First-principles data

Crystal  Case  Functional  Remark  Result
OH-terminated α-cristobalite SiO2(101) with 4.9 single Si-OH groups per nm²  band of the rock of CH3 bonded to O (2 modes per cell) at the reacting site after the step O-H* + SiMe3(OMe) → O-SiMe2(OMe)* + CH4, 1.6 nm² cell  r²SCAN+rVV10  not checked against measurements; the product may have lower forms  IR intensity per cell with the field normal to the surface 4.7 km/mol
amorphous In-Zn oxide (In:Zn = 2:1)  O atom (bonded to 1 In and 3 Zn; 3.51 Å from the defect) at an O vacancy (charge +2; the missing O was bonded to 2 In and 2 Zn; nearest metals Zn at 2.1 Å, In at 2.4 Å, Zn at 2.5 Å, In at 2.7 Å and In at 3.2 Å)  r2SCAN meta-GGA  such values missed their lab check; a learned potential made the glass; the sign means little, as η is near 1  C_Q(¹⁷O) -2.27 MHz; EFG asymmetry parameter η 0.90